Calculated properties

EuGe2-type CaSi2; PBEsol + Boltzmann transport with electron-phonon scattering (remark: the same calculation in r2SCAN missed its lab check on Hall coefficients for a constant mean free path; the functionals disagree on the Hall coefficient's sign); initial slope dρ_H/dB of the ordinary Hall resistivity for B ∥ a at 295 K (negative if electron-like) 1.49 ×10⁻¹⁰ m³/C; initial slope dρ_H/dB of the ordinary Hall resistivity at 295 K for B ∥ c (negative if electron-like) -4.62 ×10⁻¹⁰ m³/C; ordinary Hall coefficient R0 in the weak-field limit at 295 K, averaged over directions (negative for electron-like carriers) -0.548 ×10⁻¹⁰ m³/C; lattice-scattering-limited Hall mobility at 295 K based on averages over directions 2.6 cm2/V·s
gaseous Ru(cod)(CO)3, name: tricarbonyl(1,5-cyclooctadiene)ruthenium; ωB97X-D3(BJ); shortest Ru–C bond length (central atom to ligand) 1.887 Å; longest center-to-ligand Ru–C distance 2.318 Å; smallest C–Ru–C valence angle 91 °; maximum bond angle θ(C-Ru-C) 105 °; smallest C-Ru-cod angle 115 degrees; largest C-Ru-cod angle 130 degrees
Cu(111) with adsorbed CH3CNCH3; rev-vdW-DF2; net Bader charge of the adsorbate -0.32 e; Δφ on adsorption at 0.9 nm² per adsorbate -1.04 eV; highest adsorbate normal-mode frequency (harmonic approximation) 3036 cm⁻¹
hexagonal SiC (space group No. 186), Al substituting for Si at the (0001) single Shockley-type stacking fault, (4,2) in Zhdanov notation,, 6H polytype, Zhdanov numbers counted towards the Si face, charge -1; PBEsol on r2SCAN geometries (remark: not checked against measurements); dopant segregation energy at the site closest to the fault plane, taken from the side of the polar fault with the lower dopant energy, negative values meaning segregation is favored 0.006 eV; dopant segregation energy at the most favorable site near the fault, taken from the side of the polar fault with the lower dopant energy, negative values meaning segregation is favored -0.042 eV
aqueous Hf-O scission with OH⁻ as the etching species (Hf(OH)3-OHf(OH)3 cluster for HfO2), 2 further explicit waters, etchant at 1 mol/L, hydrolysis; r2SCAN-D4/SMD//B3LYP-D4 (remark: this method missed its lab check; the metal has fewer neighbors than in many solids, so may react far more easily than its film; the metal may hold too few waters; ωB97M-V's barriers on metals are below measured ones; forms with a further bridge, which can be much lower, were left out); largest free energy barrier at 25 °C measured from the reactants or any preceding minimum 50.5 kJ/mol; log10 of the Eyring rate constant per bond (s⁻¹) at 25 °C and 1 M etchant 3.9
CH3O/ScSi(010) adlayer (Sc/Si-terminated substrate, cell axes c < a < b), 1.16 nm² cell; r2SCAN+rVV10//rev-vdW-DF2 (remark: not checked against measurements; the program warned about an electronic state); integral formation energy per adsorbate at 4.3 nm⁻² coverage, vs. CH4(g), H2O(g) and H2(g) -0.66 eV; integral formation energy per adsorbate at 6.0 nm⁻² coverage, vs. CH4(g), H2O(g) and H2(g) -0.58 eV; integral formation energy per adsorbate at 6.9 nm⁻² coverage, vs. CH4(g), H2O(g) and H2(g) -0.56 eV
Ge (Fd-3m) with Te on 3.12% of the Ge sites (1.4×10²¹ cm⁻³), periodic array of neutral dopants, at the undoped r2SCAN lattice, no spin-orbit coupling, conduction band edge taken at L; DFT-r2SCAN (remark: not checked against measurements); ΔEC on doping, lowest sublevel of the split edge -0.483 eV; spectral weight carried by the lowest level arising from the conduction-band-edge splitting 23 %; shift of the second-lowest split CBM level upon doping -0.090 eV; spectral weight of the second-lowest sublevel of the split CBM 74 %
VSi2 (space group P6222), H migration by the interstitial mechanism, no tunneling, in the fastest direction, along [001]; PBEsol + harmonic transition-state theory on rescaled r2SCAN geometries and vibrations (remark: not checked against measurements); log10 of the diffusion coefficient in m²/s at 100 °C -11.3; log10 of the diffusion coefficient in m²/s at 400 °C -9.1; log10 of the diffusion coefficient in m²/s at 800 °C -8.1; diffusion Ea (local Arrhenius slope, 400 °C) 0.37 eV; log₁₀ of the diffusivity prefactor in m²/s at 400 °C -6.3